| Formula | Symmetry | Case | Theory | Remark | Longitudinal sound velocity v_l (polycrystalline) [km s⁻¹] | Polycrystalline transverse sound velocity [km s⁻¹] | Elastic Debye temperature θ_D [K] |
|---|---|---|---|---|---|---|---|
| BaSrAgBi | F-43m | - | AM05 | - | 3.050 | 1.792 | 182.3 |
| ScNi4Cu | F-43m | - | SevenNet-l3i5 (machine-learned potential) | - | 6.279 | 3.168 | 454.8 |
| MnCoAl | #107 | - | GGA-PBEsol | - | 6.386 | 3.615 | 528.8 |
| CaIn3 | #221 | on the lattice of CaPb3 | MACE-MPA-0 (machine-learned potential) | - | 2.555 | 1.488 | 157.6 |
| GaMnIr2 | #123 | - | r²SCAN | - | 4.851 | 2.422 | 336.8 |
| TaMnGa | #107 | - | GGA-PBEsol | - | 4.405 | 2.005 | 278.9 |
| LiInGe | #216 | on the lattice of LiInSn | MACE-MPA-0 (machine-learned potential) | - | 2.734 | 1.684 | 187.0 |
| EuHg | #221 | - | GGA-PBEsol | - | 2.659 | 1.471 | 162.0 |
| MgYAu2 | #123 | - | HSE06 | - | 3.431 | 1.738 | 211.6 |
| Ni8N | Fm-3m | - | GGA-PBEsol | - | 6.053 | 2.887 | 448.3 |
| Cu2MnTiS4 | #42 | - | GGA-PBEsol | - | 5.137 | 2.059 | 262.8 |
| IrCoZnGa | F-43m | - | PET-OMat-S (machine-learned potential) | - | 4.837 | 2.474 | 349.6 |
| Ti3B2O | C2/c | - | GGA-PBEsol | - | 8.960 | 5.230 | 788.7 |
| SrCaNI | #187 | - | GGA-PBEsol | - | 4.458 | 2.578 | 295.1 |
| MnCuCoAl | #216 | - | SevenNet-0 (machine-learned potential) | - | 4.773 | 2.032 | 298.5 |
| V2Al | Fmmm | - | GGA-PBEsol | - | 7.048 | 3.699 | 515.7 |
| MnPbSb2O8 | #65 | - | GGA-PBEsol | - | 5.576 | 2.957 | 423.2 |
| MgIrRuMnC | #47 | - | GGA-PBEsol | not the ground state | 5.976 | 3.450 | 490.6 |
| MgTaRuIr | F-43m | - | GGA-PBEsol | - | 5.394 | 3.013 | 405.1 |
| NbWMn2 | #221 | - | GGA-PBEsol | - | 5.756 | 2.756 | 388.3 |
| Y4AsSb2Se | #74 | Imma order with 62% unlike pairs | GGA-PBEsol | - | 4.738 | 2.765 | 307.9 |
| KDyTe2 | #166 | - | GGA-PBEsol | - | 2.986 | 1.683 | 171.3 |
| Cr2SnC | #160 | - | r²SCAN | - | 5.192 | 3.118 | 430.3 |
| Pt7Sn | #225 | - | GFN1-xTB (tight binding) | - | 3.506 | 0.954 | 126.9 |
| MnCo7 | Fm-3m | - | SevenNet-l3i5 (machine-learned potential) | - | 5.390 | 3.088 | 468.2 |
| Al5P2AsSb2 | #44 | - | GGA-PBEsol | - | 5.742 | 3.195 | 366.1 |
| Pt2CuAl | Pmmm | - | GGA-PBEsol | - | 4.760 | 2.392 | 334.5 |
| Fe4Ni3Mn | Pmmm | - | GGA-PBEsol | doubtful | 6.346 | 3.623 | 543.5 |
| CrPt12 | #204 | - | SevenNet-l3i5 (machine-learned potential) | not the ground state | 3.840 | 1.913 | 254.2 |
| TiCo4Pt | #216 | - | LDA | - | 5.605 | 2.910 | 429.9 |
| Mg6PbO8 | #225 | - | MACE-MPA-0 (machine-learned potential) | - | 6.768 | 3.963 | 587.3 |
| LaPd5 | #216 | - | SevenNet-0 (machine-learned potential) | - | 3.920 | 1.734 | 220.6 |